Simulation summary

Q: What does r2SCAN give for oxygen in an interstitial position in ruthenium aluminide [Pm3̄m] (CsCl-type structure, 108-site supercell)?
A: The highest eigenvalue of the force-dipole tensor is 14.2 eV.

Task: estimate the r2SCAN result for carbon in an interstitial position in molybdenum [Im3̄m] (supercell with 108 lattice sites).
Answer: highest eigenvalue of the force-dipole tensor 27.2 eV